* InGaZnO4 quenched into the amorphous state at 270 K ps⁻¹, O atom (bonded to 2 In and 1 Zn; 3.00 Å from the defect) at interstitial H (charge -1; as H on metal; nearest metals In at 1.7 Å, Zn at 3.0 Å, Ga at 3.2 Å, Zn at 3.4 Å and Zn at 3.5 Å): LAK on r2SCAN geometries (remark: such values missed their lab check; a learned potential made the glass; usually not the lowest form at this charge) electric quadrupole coupling constant C_Q of the O-17 nucleus 5.51 MHz